{"formula": "trigonal PbSiGe2(11-20) slab", "sg": "P3m1, #156", "case": "10.4 Å thick", "xc": "DFT-r2SCAN", "computed smallest direct gap [eV]": 0.529}
{"formula": "3R-GaSe", "case": "neutral Ga vacancy defect (Vac_Ga) (site 1 of 2), simulation box of 28 atoms", "xc": "PBE+D3(BJ)", "avg. 1NN radial relaxation around the defect (+ outward, − inward) [Å]": -0.359, "maximum host-atom displacement Δr_max [Å]": 1.224}